Crystal, Space group, Functional, Result
LaAu5, P6/mmm, r²SCAN+rVV10, volume 20.7 Å³ per atom
RbPdH3, Pm-3m, r²SCAN, computed band gap 0.00 eV